DFT results

At the SevenNet-l3i5 (machine-learned potential) level, ZrScNi7 (Cm) (remark: without LO-TO splitting) shows a highest Γ-point phonon frequency of 358 1/cm.